Calculated properties

LaAu2Ge2 in I4/mmm
functional: PBEsol
E$_f$: -0.65 eV/atom

MoGeSi in C2/m
functional: SevenNet-l3i5 (machine-learned potential)
E$_f$: -0.30 eV/atom

CoReB$_2$ in Amm2
functional: BLYP
remark: doubtful: it includes the strain energy of another functional's geometry
E$_f$: -0.06 eV/atom

SnGaSb in P-3m1
functional: LDA
E$_f$: -0.03 eV/atom